DFT results

At the PBEsol level, neutral Hf on the Bi site in HfPdBi [I4mm] (27-atom cell) shows a density of electronic states g(E) within roughly 0.4 eV on either side of the Fermi level of 0.625 states/eV per atom. At the MACE-MPA-0 (machine-learned potential) level, neutral O in an interstitial position in HfN (hafnium nitride) [I4/mmm] (under +0.75% of biaxial strain in the (001) plane, 32-atom cell, N-rich) shows a formation energy E_f of -1.09 eV. According to HSEsol, a (11-20) slab of InAl2Sb3 [P3m1] (4.4 Å film) has an electron affinity (EA) of 3.58 eV. At the r2SCAN level, Co4AlGa3 [Im-3m] shows an E_f of -0.27 eV per atom. According to AM05, a (001) slab of NiCu [C2/m] (16.8 Å film) (remark: doubtful: it includes the strain energy of another functional's geometry) has a surface formation energy of 2.51 J m⁻². At the PET-OMat-S (machine-learned potential) level, Li substituting for Cd in CdHgTe2 [P-4m2] (1 in 8) shows a substitution energy of -0.47 eV. At the LDA level, Ni2GeSi [Pmc21] (remark: doubtful: it includes the strain energy of another functional's geometry) shows an E_f of -0.41 eV per atom. According to LDA, a (100) slab of MgCdF4 [Cmmm] (7.0 Å film) (remark: doubtful: it includes the strain energy of another functional's geometry) has a surface formation energy of 0.83 J m⁻². According to PBE, the (11-20) surface of Al2CO [P-6m2] (6.9 Å film) has an avg. NN distance rNN of 1.935 angstrom, a vertical distance between the film's topmost and bottommost nuclei of 5.575 angstrom and a minimum interatomic distance of 1.890 angstrom. According to rev-vdW-DF2, a sheet of MoO3-II [P21/m] (1 layer) has an electron affinity (EA) of 7.02 eV. In experiments on MoO3 (Pnma), the electron affinity is 6.4 eV. According to HSE06@PBE, a (11-20) slab of HgZnSSe [R3m] (8.1 Å film) has a calculated lowest direct band-gap energy E_dir of 2.107 eV. At the HSE06 level, a neutral S vacancy (site 2 of 3) in K3Na3B2S6 [P-1] (28-atom cell) (remark: doubtful) shows a calculated largest spacing between adjacent energy levels near the Fermi level of 1.780 eV. At the rev-vdW-DF2 level, a nanosheet of BN (boron nitride) [P-6m2] (4 layers) shows an avg. NN distance rNN of 1.450 angstrom, a thickness d from the bottommost to the topmost atom of 9.846 angstrom and an average layer-to-layer distance of 3.282 angstrom. According to PBE, a Zr substitutional on Ta in TaSi2 (tantalum disilicide) [P3112] (1 in 9) has a density of electronic states g(E) within roughly 0.4 eV on either side of the Fermi level of 0.286 states/eV per atom. According to HSE06@PBE, SiGe [R3m] has a calculated lowest direct band-gap energy E_dir of 1.035 eV. At the PBEsol level, Ag2CuIn [P3m1] shows a density of electronic states g(E) within roughly 0.2 eV on either side of the Fermi level of 0.276 states/eV per atom, a Fermi-surface average of vF of 10.68 10⁵ m/s, a polycrystalline shear modulus in the Voigt-Reuss-Hill approximation of 24.97 GPa, an E_Hill of 69.18 GPa, a c11 of 130.3 GPa and a c12 of 90.36 GPa.